- amorphous InGaZnO4 of low density (4.75 g/cm³), O atom (bonded to 3 In at 2.04 to 2.13 Å) (the lower in coupling of 2 such), defect-free, quenched sample 4: LAK on r2SCAN geometries (remark: such values missed their lab check; a learned potential made the glass; the sign means little, as η is near 1) ¹⁷O C_Q -3.04 MHz